[GGA-PBEsol] cubic AgV3 in #223: lowest optical phonon frequency at Γ (imaginary shown as negative) = 94.10 cm-1
[GGA-PBEsol] tetragonal AlMnMo in #107: cell volume per atom = 13.2 A^3/atom